HSEsol gives Li3Ga (Fm-3m) a calculated energy gap of 0.0 eV.